Computed values

formula, symmetry, system, method, remark, density of electronic states g(E) within roughly 0.4 eV on either side of the Fermi level [states/eV per atom]
NbMoS₂Se₂, P-6m2, "neutral S vacancy (VS), 24-atom supercell", r2SCAN+D3(BJ), doubtful, 0.239